Calculated properties

formula, symmetry, functional, result
FrTl2NbS4, I-42m, r²SCAN+rVV10, average Bader volume of Fr 37.7 Å3; average Bader volume of Tl 32.0 Å3; average Bader volume of Nb 14.6 Å3; average Bader volume of S 33.6 Å3
Cs2Cd2SeS2, "C2/m, #12", hybrid DFT (HSE06), computed bandgap energy 1.9 eV
AgTaWO6, "P-31c, #163", DFT (r2SCAN), elastic shear modulus 27.7 GPa; elastic modulus (E) 74.8 GPa; Poisson's ratio ν 0.35; density ρ 7.92 g cm⁻³; K 59.9 GPa; Ranganathan–Ostoja-Starzewski anisotropy index 3.4
Cu2AuF8, "C2/m, #12", r²SCAN+U+rVV10, cell volume per atom 13 Å3/atom
Tl3Sc(AsO4)2, "P-3m1, #164", r²SCAN shifted to the HSE06 gap, "E_onset (direct absorption, α = 1/μm) 4.34 eV; computed E_onset − Eg 0.04 eV; E_onset (direct absorption, α = 10/μm) 4.66 eV; α_dir(589 nm) 0.00 per μm; limiting efficiency of a 0.5-micrometre-thick solar cell based on the direct absorption spectrum 0.0 %"
Zr3CoNi2Al3, P-62m, DFT (r2SCAN), shortest Co–Al distance 2.44 Å; shortest Ni–Al distance 2.61 Å; shortest Zr–Ni distance 2.72 Å
Ba2AgAu3Bi4, "P-4m2, #115", r²SCAN+rVV10, average imaginary part of the interband relative permittivity (800–2500 nm) 18
BaMn3(CO3)4, "R32, #155", hybrid DFT (HSE06), largest sphere-integrated Mn moment magnitude 4.25 μB
Hf3Co2Cu3, "P-62m, #189", DFT (r2SCAN), total magnetic moment per atom 0.0 Bohr magnetons per atom
KAgY2Br8, "P2/m, #10", r²SCAN+rVV10, cell volume per atom 33 Å3/atom
C7H9AgF4O4S2, P-1, r²SCAN+rVV10, mean Bader charge on silver atoms 0.52 e; mean Bader charge on hydrogen atoms 0.16 e; mean Bader charge on carbon atoms 0.79 e; mean Bader charge on oxygen atoms -1.24 e; mean Bader charge on sulfur atoms 0.07 e; mean Bader charge on fluorine atoms -0.67 e
Y7CoI12, R-3, r²SCAN+rVV10, effective mass of electrons in the (001) plane 4.6 m0; electron effective mass along the c axis 1.6 m0
Li2LaNpO6, "R-3, #148", DFT (r2SCAN), lanthanum 5d occupation number per atom 1.0; occupied La 5d band centre relative to the VBM -2.37 eV; lanthanum 4f occupation number per atom 0.2; occupied La 4f band centre relative to the VBM -1.32 eV; neptunium 6d occupation number per atom 1.7; occupied Np 6d band centre relative to the VBM -3.17 eV
TlMoH2Cl8, "P-1, #2", r²SCAN+U+rVV10, me* (DOS) 1.9 m0; CB effective density of states at room temperature 6.3e+19 cm⁻³; energy difference from the first conduction band to the next with the same spin 0.14 eV; energy of the opposite-spin conduction band minimum above the CBM 0.76 eV; valence-band hole effective mass 2.9 m0; hole DOS mass mdh 2.3 m0
La3Mg2Sb3O14, "R-3m, #166", DFT (r2SCAN), Sb quadrupolar coupling magnitude 209 MHz; highest-frequency Sb NQR line 62.6 MHz
YZnAl4, Cmcm, DFT (r2SCAN), width of the hyperbolic region 0.00 eV; average imaginary part of the interband relative permittivity (800–2500 nm) 68
ZnCo(HPO3)2·5H2O, "P-1, #2", r²SCAN+U, me* (DOS) 21 m0; CB effective density of states at room temperature 2.5e+21 cm⁻³; energy difference from the first conduction band to the next with the same spin 0.00 eV; energy of the opposite-spin conduction band minimum above the CBM 0.96 eV; hole DOS mass mdh 17 m0; Nv at room temperature 1.7e+21 cm⁻³
TaWMo2, "P4/mmm, #123", DFT (r2SCAN), ε2^inter(3 eV) 23; ε2^inter(5 eV) 21
Pr2Mo2C3, P21/c, DFT (r2SCAN), color coordinate L* 73; a* value 0.00; CIELAB b* 2; C* (CIELAB color) 2
Ba2Mg2GeSi, P4mm, DFT (r2SCAN), Ba 5d contribution to N(EF) in states per eV per Ba atom 0.078; Ge 4s contribution to N(EF) in states per eV per Ge atom 0.001; Ge 4p contribution to N(EF) in states per eV per Ge atom 0.15; Si 3p contribution to N(EF) in states per eV per Si atom 0.14
CaRuCu, "Imma, #74", DFT (r2SCAN), elastic tensor component C44 62.7 GPa; elastic tensor component C55 49.9 GPa; elastic tensor component C66 39.9 GPa
RbLi6IrO6, "R-3m, #166", r²SCAN shifted to the HSE06 gap, n(E ⊥ c) at 589 nm 2.37; refractive index along the c axis at 589 nm 2.15
Ca2PtRhO6, "C2/m, #12", DFT (r2SCAN), B0 173 GPa
orthorhombic GdMn2O5, -, r²SCAN+U, Curie-Weiss temperature θCW 9.8 K
HfPd14In, "P4/mmm, #123", DFT (r2SCAN), electric field gradient Vzz at Hf -5.55 ×10²¹ V/m²; quadrupole asymmetry parameter for hafnium 0.00; Hf quadrupolar coupling magnitude 453 MHz; highest-frequency Hf NQR line 97.0 MHz; electric field gradient Vzz at In -1.00 ×10²¹ V/m²; quadrupole asymmetry parameter for indium 0.00
Au4InSn5, "Immm, #71", DFT (r2SCAN), ε′(633 nm) -21; dielectric loss factor ε″ at 633 nm wavelength 19
Tl2PuI2Br4, "C2/m, #12", r²SCAN+U, enthalpy of formation -1.2 eV per atom
CaNi3As2, "C2/m, #12", DFT (r2SCAN), average Bader volume of Ca 13.4 Å3; average Bader volume of Ni 12.5 Å3; average Bader volume of As 20.7 Å3
Cs2KBiF6, Fm-3m, r²SCAN shifted to the HSE06 gap + SOC, "refractive index n (λ → ∞) 1.57; electronic contribution to the dielectric constant 2.45; refractive index at a wavelength of 589 nm 1.59; constringence 41; E_onset (direct absorption, α = 1/μm) 5.43 eV; computed E_onset − Eg 0.09 eV"
InHfS2, "R3m, #160", DFT (r2SCAN), plasma energy 3.92 eV; rms band velocity at the Fermi level 5.82 ×10⁵ m/s; ρ0 × λ 19.8 ×10⁻¹⁶ Ω m²; plasma frequency along the direction where it is lowest 1.47 eV; max. plasma freq. 4.68 eV; ρλ product along the best axis 14.0 ×10⁻¹⁶ Ω m²
RbNb2PSe10, "Pc, #7", r²SCAN+rVV10, hole effective mass at 3° from the a axis 1.4 m0; valence-band hole effective mass at an angle of 3° to the reciprocal axis c* 2.4 m0; hole effective mass along [010] 22 m0
BaYSe2, R-3m, r²SCAN+rVV10, reflectance at 450 nm 10 %; reflectance at 550 nm 4 %; reflectance at 633 nm 7 %; reflectance at 650 nm 13 %